2-atom Cu cluster on clean W2N(001) in the tetragonal β-Mo2N structure type (most favorable adsorption geometry found, cluster unreacted with the surface) was studied in GGA-PBEsol (remark: the same calculation in r2SCAN+rVV10 missed its lab check; the surface is metastable, as it has a lower form), where its average adatom–adatom binding energy per atom of the cluster, isolated-adatom reference (positive = attractive) equals -0.33 eV, its energy to remove one atom from the cluster as an isolated adatom equals -0.66 eV, its formation energy per atom with respect to bulk metal equals 0.50 eV and its E_bind per atom, free-atom reference (positive = stable) equals 3.58 eV.